Computed values

Zr5Te [Cmmm], at 8 GPa by LDA (VWN) → density of states within about 0.2 eV of the Fermi level 1.148 states/eV per atom
TiTaGaAl [Pmmm] by TPSS → density of states within about 0.2 eV of the Fermi level 0.548 states/eV per atom, mean Fermi velocity 5.126 10⁵ m/s
Sc3TiIn4 [I4/mmm] by DFT-r2SCAN → density of states within about 0.2 eV of the Fermi level 0.436 states/eV per atom, spin polarisation near the Fermi level 35.12 %
NbTiB4 [P6/mmm], on the lattice of ZrTiB4 by DFT-HSE06 → density of states within about 0.2 eV of the Fermi level 0.227 states/eV per atom
MoZn6 [Fm-3m] by DFT-r2SCAN → density of states within about 0.2 eV of the Fermi level 0.617 states/eV per atom
ZrCu2Ge2 [I4/mmm] by DFT-PBEsol → density of states within about 0.2 eV of the Fermi level 0.335 states/eV per atom, shear modulus (Hill average) 42.24 GPa, Young's modulus (Hill average) 115.0 GPa, elastic constant C11 197.2 GPa, elastic constant C12 106.1 GPa, elastic constant C13 108.4 GPa
HfNbRuZn [I4/mmm], +1.12% shear strain between [001] and [110] by BEEF-vdW → density of states within about 0.2 eV of the Fermi level 0.807 states/eV per atom, energy relative to the unstrained cell 0.358 meV/atom, shear stress 0.630 GPa
In3GaPSb3 [R3m], at 2 GPa by OFR2 → density of states within about 0.2 eV of the Fermi level 0.035 states/eV per atom
LaPd3Au2 [P6/mmm] by DFT-r2SCAN → density of states within about 0.2 eV of the Fermi level 0.357 states/eV per atom, Drude plasma energy (mean over directions) 4.230 eV, Drude plasma energy (in the basal plane) 3.128 eV, Drude plasma energy (along c) 5.841 eV, resistivity times mean free path, ρλ (mean over directions) 17.38 10⁻¹⁶ Ω m², resistivity times mean free path, ρλ (in the basal plane) 25.17 10⁻¹⁶ Ω m²
ZrIr2Pd [P4/mmm] by HSE12s → density of states within about 0.2 eV of the Fermi level 0.449 states/eV per atom, mean Fermi velocity 6.068 10⁵ m/s, shear modulus (Hill average) 150.0 GPa, Young's modulus (Hill average) 378.6 GPa, elastic constant C11 421.9 GPa, elastic constant C12 177.6 GPa
Rh5Ag [P4/mmm], at 4 GPa by DFT-HSE06 → density of states within about 0.2 eV of the Fermi level 0.850 states/eV per atom
Li2AgSn [F-43m] by DFT-HSE06 → density of states within about 0.2 eV of the Fermi level 0.235 states/eV per atom, mean Fermi velocity 11.61 10⁵ m/s